Computed values

Task: estimate the r2SCAN+rVV10 result for the reaction O-H* + WF6 → O-WF5* + HF (first ligand exchange) on amorphous Al2O3 with 7.2 OH per nm² (1.11 nm² cell) (remark: one patch of a glass that a learned potential made; other bonds change too).
Answer: TS distance between the H and F atoms that become bonded 0.98 Å, TS distance between the W and O atoms that become bonded 1.77 Å, TS bond length of the O–H bond that is cleaved 1.50 Å, TS bond length of the W–F bond that is cleaved 2.75 Å and minimum possible magnitude of the imaginary frequency at the saddle point 51 cm⁻¹